Crystal & System & Functional & Mean Hf-C bond length [Å] & Mean Hf-B bond length [Å] & Shortest intermolecular B-H contact [Å] & Shortest intermolecular H-H contact [Å] & Shortest intermolecular C-H contact [Å] \\
\hline
solid Hf(C5Me5)(CH6B)3 (CH6B has SMILES [BH3-]C) & molecular crystal, space group P43, 4 formula units per primitive cell, hypothetical packing copied from the Zr analogue & rev-vdW-DF2 & 2.500 & 2.347 & 2.80 & 2.12 & 2.89 \\